Simulation summary

| formula | space group | method | refractive index at 589 nm (across c) | refractive index at 589 nm (along c) |
|---|---|---|---|---|
| Ca2VO3 | P-3m1 | r²SCAN+U shifted to the HSE06 gap | 2.07 | 2.14 |